First-principles data

monoclinic Ga2O3, O_i–H_i, net charge +1, at the O lattice position having 3 Ga atoms 1.84 to 1.94 Å away by DFT-r2SCAN -> Bader effective charge of an individual Ga atom at a distance of 2.6 Å from the defect center 1.92 e, Bader effective charge of an individual O atom at a distance of 2.6 Å from the defect center -1.30 e, Bader effective charge of an individual O atom at a distance of 2.8 Å from the defect center -1.31 e, Bader charge on a single Ga atom at 2.9 Å from the defect centre, the lower of 2 distinct values there 1.91 e, net Bader charge of one gallium atom located 2.9 Å from the center of the defect, for the higher-valued of 2 kinds of site there 2.00 e, Bader effective charge of an individual O atom at a distance of 3.3 Å from the defect center -1.31 e